BaCuSi (barium copper silicide) in Immm / DFT-r2SCAN / density ρ: 4.75 g/cc / energy of cohesion: 3.84 eV/atom / N(EF): 0.301 per eV per atom
CsGaSe2 in C2/m, (10-1) surface / r2SCAN+rVV10 / E_surf: 0.25 J/m^2
CsK4Zr8W52Bi8 in P4/mmm / r2SCAN+rVV10 / density ρ: 12.08 g/cc / decomposition energy ΔEd (compound minus competing phases): 105 meV per atom / energy of cohesion: 7.02 eV/atom / N(EF): 0.38 per eV per atom
pyrochlore Hg₂Ta₂O₇ / r2SCAN+rVV10 / enthalpy of formation: -2.21 eV/atom